DFT results

## YInAlN3 (I4mm)
GGA-PBE results
calculated Eg (direct): 0.857 eV

## ordered GeS0.5Se1.5 (C2, #5), uniaxially strained by +1.6% along [001]
GGA-PBE results
maximum distance from Ge to its first-shell neighbors: 2.403 Å
avg. transverse strain εT: -0.235 %

## Ca2SiCO6 (R32), +2.4% biaxial strain in the (0001) plane
GGA-PBE results
strain-induced change in total energy: 6.604 meV atom⁻¹
average in-plane stress (tensile positive): 3.381 GPa

## SrMn2O4 (Fddd), on the lattice of CaMn2O4
WC results
reciprocal of the direction-averaged inverse hole effective mass: 1.821 mₑ
highest spin magnetic moment among all atomic sites: 3.508 μB

## carbon (C), atomically thin sheet
revPBE+D3(BJ) results
electron work function: 4.34 eV

## Co2GeSi (P4/mmm), on the lattice of Ru2GeSi
GGA-PBE results
electronic DOS in a window of about ±0.2 eV centered on the Fermi energy: 0.622 states/eV per atom
average vF: 3.299 10⁵ m/s
spin polarisation in the vicinity of the Fermi level: -41.13 %
highest spin magnetic moment among all atomic sites: 0.735 μB

## PdNiSi2 (P21/m), +0.75% biaxial strain in the (001) plane
DFT-LDA results
electronic DOS in a window of about ±0.2 eV centered on the Fermi energy: 0.301 states/eV per atom

## orthorhombic dicalcium silicide (Pnma, #62), uniaxially strained by -3% along [010]
HSE06@PBE results
calculated VBM–CBM gap: 0.90 eV
measured: unstrained Ca2Si (Pnma): band gap = 0.9 eV (298 K)

## Lu2TiCoO6 (Fm-3m)
GGA-PBEsol results
electronic DOS in a window of about ±0.2 eV centered on the Fermi energy: 0.240 states/eV per atom
spin polarisation in the vicinity of the Fermi level: 81.58 %
highest spin magnetic moment among all atomic sites: 0.769 μB

## CdI2-type palladium ditelluride, (0001)-plane biaxial strain: +2%
GGA-PBE results
perpendicular strain ε⊥ along the (0001) normal: -2.190 %

## 1T-tantalum diselenide, (0001)-plane biaxial strain: -2.25%
DFT-LDA results
electronic DOS in a window of about ±0.2 eV centered on the Fermi energy: 0.440 states/eV per atom
average vF: 6.590 10⁵ m/s
strain-induced change in total energy: 12.54 meV atom⁻¹
average in-plane stress (tensile positive): -4.489 GPa

## wurtzite AlN (P63mc), -1% uniaxial strain along [0001]
PBE0 results
calculated VBM–CBM gap: 6.27 eV
measured: unstrained AlN (2H, P63mc): band gap = 6.2 eV (300 K)